DFT results

Crystal	Symmetry	Case	Method	Result
InGa2BAs4	R3m	-	DFT-PBEsol	DOS within ~0.2 eV of EF 0.038 states/eV per atom
Ag2 Ca1 Mg2	I4/mmm	-	N12	DOS within ~0.2 eV of EF 0.504 states/eV per atom
In1 Sc2 Se1	R-3m	-	WC	DOS within ~0.2 eV of EF 0.572 states/eV per atom; ⟨vF⟩ 3.731 10⁵ m/s
Pd1 Zr8	I4/mmm	keeping the Ta8Pd lattice	DFT-r2SCAN	DOS within ~0.2 eV of EF 1.209 states/eV per atom